According to r2SCAN molecular dynamics, the recoil ejection of MoO from the surface of Mo(110), with half a layer of O in threefold hollows (2×1), then modified (added F: 7.2 per nm²) (kick along the outward normal to the group MoO as a whole with ligands that it shared with its neighbours, which has 10 Mo-Mo, 1 Mo-F, 1 Mo-O and 2 O-Mo bonds to the surface and whose Mo lies 1.42 Å below the highest atom, 1.12 nm² cell at 0 K, one trajectory after a recoil of 15.35 eV) has a potential energy change at 106.93 fs of 10.12 eV, a potential energy change at 135.6 fs of 10.76 eV, a potential energy change at 167.26 fs of 10.77 eV and a potential energy change at 206.31 fs of 10.71 eV.
According to r2SCAN molecular dynamics, one impact of a neutral 25 eV Ar atom on initially bare TiN(100), after adding 8.4 Cl per nm² (incident along the normal, aimed at a point 0.1 Å from the highest atom, which is Cl, on a line that passes 0.10 Å from Cl 2.2 Å above the top and 0.10 Å from Ti at the top, slab at 0 K, depths below the host's highest atom, negative above it) (remark: one trajectory, not a mean) has a potential energy change at 62.6 fs of 14.22 eV, a potential energy change at 85.7 fs of 14.27 eV, a potential energy change at 108.1 fs of 9.19 eV, a potential energy change at 129.8 fs of 8.31 eV, a potential energy change at 170.4 fs of 8.84 eV and a potential energy change at 294.2 fs of 7.77 eV.
At the r2SCAN molecular dynamics level, one impact of a neutral 25 eV H atom on pristine (100) facet of MgO (incident along the normal, aimed at a point 0.1 Å from the highest Mg atom, on a line that passes 0.10 Å from Mg at the top and 0.09 Å from O 2.1 Å below the top, slab at 0 K, depths below the host's highest atom, negative above it) (remark: the pseudopotentials make the closest collision's repulsion too high; one trajectory, not a mean) shows a potential energy change at 0.1 fs of -0.04 eV, a potential energy change at 1 fs of -0.09 eV, a potential energy change at 1.9 fs of -0.13 eV, a potential energy change at 2.9 fs of 0.88 eV, a potential energy change at 3.9 fs of 11.72 eV and a potential energy change at 4.4 fs of 23.62 eV.
At the r2SCAN molecular dynamics level, one impact of a neutral 25 eV Ar atom on 4H-SiC(0001), with one H on each top Si atom (incident along the normal, aimed at a point 0.1 Å from the highest Si atom, on a line that passes 0.10 Å from H 1.5 Å above the top and 0.10 Å from Si at the top, slab at 0 K, depths below the host's highest atom, negative above it) (remark: one trajectory, not a mean) shows a potential energy change at 35.6 fs of 10.65 eV, a potential energy change at 49.9 fs of 15.67 eV, a potential energy change at 103.9 fs of 12.11 eV, a potential energy change at 133.9 fs of 9.45 eV, a potential energy change at 148.4 fs of 9.68 eV and a potential energy change at 177 fs of 12.62 eV.
At the r2SCAN molecular dynamics level, the recoil ejection of Cl from the surface of initially bare Ge(100), with buckled dimers (p(2×2)), then modified (added HCl: 4.7 per nm²) (kick along the outward normal to the Cl atom, which has 1 Cl-Ge bond to the surface and is outermost, 1.28 nm² cell at 0 K, one trajectory after a recoil of 4.224 eV) shows a potential energy change at 12.9 fs of 0.97 eV, a potential energy change at 23.84 fs of 1.80 eV, a potential energy change at 41.44 fs of 2.63 eV, a potential energy change at 61.24 fs of 3.09 eV and a potential energy change at 85.44 fs of 3.37 eV.
At the r2SCAN molecular dynamics level, one impact of a neutral 25 eV F atom on unsupported monolayer graphene (incident along the normal, aimed at a point 0.1 Å from the highest C atom, on a line that passes 0.10 Å from C at the top and 1.36 Å from C at the top, slab at 0 K, depths below the host's highest atom, negative above it) (remark: one trajectory, not a mean) shows a potential energy change at 0.6 fs of -1.30 eV, a potential energy change at 4.4 fs of -1.57 eV, a potential energy change at 8.2 fs of -1.25 eV, a potential energy change at 12.7 fs of 9.37 eV, a potential energy change at 13.9 fs of 14.19 eV and a potential energy change at 34.8 fs of 15.52 eV.
At the r2SCAN molecular dynamics level, one impact of a neutral 25 eV Ar atom on (0001) surface of α-quartz SiO2 with 9.7 geminal silanols per nm², after 9.7 OH/nm² have been substituted by F (θ_i = 0°, b = 1.19 Å from F at +1.3 Å and 1.39 Å from Si at 0 Å relative to the top, T_slab = 0 K, depth positive below the host's top atom and negative above) (remark: one trajectory, not a mean) shows a potential energy change at 282.9 fs of 8.32 eV.
According to r2SCAN molecular dynamics, one impact of a neutral 15 eV Ar atom on initially clean buckled-dimer Si(100)-p(2×2) with 10.2 Cl atoms added per nm² (θ_i = 0°, b = 1.55 Å from Cl at −0.7 Å and 1.81 Å from Cl at −1.9 Å relative to the top, T_slab = 0 K, depth positive below the host's top atom and negative above) (remark: the total energy wasn't well conserved; one trajectory, not a mean) has a potential energy change at 1.3 fs of -0.02 eV, a potential energy change at 8.9 fs of 0.04 eV, a potential energy change at 16.6 fs of 0.59 eV, a potential energy change at 24.6 fs of 2.61 eV, a potential energy change at 29.9 fs of 3.85 eV and a potential energy change at 33.6 fs of 3.86 eV.
According to r2SCAN molecular dynamics, one impact of a neutral 5 eV H atom on β-Si3N4(0001), bare and reconstructed (incidence along the surface normal, impact parameter 1.78 Å with respect to N at 0.8 Å depth and 0.46 Å with respect to Si at 1.9 Å depth, surface temperature 0 K, depth counted downward from the top host atom) (remark: one trajectory, not a mean) has a potential energy change at 0.3 fs of -0.06 eV, a potential energy change at 2.3 fs of -0.09 eV, a potential energy change at 4.3 fs of 0.01 eV, a potential energy change at 6.4 fs of 0.75 eV, a potential energy change at 8.7 fs of 4.15 eV and a potential energy change at 10 fs of 2.62 eV.
According to r2SCAN molecular dynamics, the recoil ejection of F from the surface of AlN(10-10) with F on all top-layer Al sites and H on all top-layer N sites, one atom per site (7.99 eV primary knock-on atom F in the topmost position, 1 F–Al bond to the slab, directed along the normal toward vacuum, 0.93 nm² cell, 0 K, one simulation) has a potential energy change at 6.2 fs of 1.57 eV, a potential energy change at 13.44 fs of 3.45 eV, a potential energy change at 20.64 fs of 4.71 eV, a potential energy change at 31.14 fs of 5.88 eV, a potential energy change at 44.64 fs of 6.59 eV and a potential energy change at 59.64 fs of 6.86 eV.
According to r2SCAN molecular dynamics, the recoil ejection of MoO from the surface of monolayer of MoS2, then modified (S replaced by 2 O: 2.9 per nm²) (kick along the outward normal to the group MoO as a whole, which has 1 Mo-S and 3 Mo-O bonds to the surface and whose Mo lies 1.53 Å below the highest atom, 1.40 nm² cell at 0 K, one trajectory after a recoil of 9.188 eV) has a potential energy change at 14.53 fs of 1.48 eV, a potential energy change at 29.45 fs of 3.14 eV, a potential energy change at 46.9 fs of 4.60 eV, a potential energy change at 67.9 fs of 5.13 eV, a potential energy change at 91.9 fs of 5.94 eV and a potential energy change at 118.9 fs of 5.73 eV.
At the r2SCAN molecular dynamics level, the recoil ejection of In from the surface of pristine (110) facet of InP (PKA: In, 3 In-P bonds to the surface, depth 0.64 Å below the highest atom, recoil energy 6.631 eV at polar angle 25° from the outward normal, random unblocked azimuth, 1.47 nm² cell, 0 K, single MD trajectory) shows a potential energy change at 162.27 fs of 4.41 eV, a potential energy change at 199.83 fs of 4.82 eV and a potential energy change at 245.75 fs of 5.00 eV.